Crystal; Space group; Theory; Result
Zr2TiC2; C2/m; DFT (r2SCAN); ΔEf -0.83 eV/atom
Al₂InN₃; Cmc2₁; DFT (r2SCAN); calculated band gap 2.77 eV
BaF₄Fe; Cmc2₁; hybrid DFT (HSE06); calculated band gap 4.08 eV
HfPa₅; C2/m; anisotropic Eliashberg theory in r2SCAN; anisotropic Migdal–Eliashberg critical temperature Tc calculated with r²SCAN 1.6 K